[HSE06] HfSiO4 (I41/amd), P on Si's site next to Ti on Hf's site, charge -3, spin 1, about C1 symmetry, nucleus: Ti with 7 O at 2.10 to 2.44 Å, part of the defect and with the most spin (remark: transition-metal guests' couplings missed their lab check; the orbital term is left out, and may be large): axial component of the ⁴⁷Ti hyperfine tensor, (A∥ − a_iso)/2 = -4.73 MHz
[PBEsol on HSE06 geometries] w-aluminum nitride, Ti_{Al}-Si_{Al} complex, charge -1, spin 3/2, about C1 symmetry, nucleus: Ti with 4 N at 2.07 to 2.24 Å, part of the defect and with the most spin (remark: transition-metal guests' couplings missed their lab check; the orbital term is left out, and may be large): axial component of the ⁴⁷Ti hyperfine tensor, (A∥ − a_iso)/2 = -1.54 MHz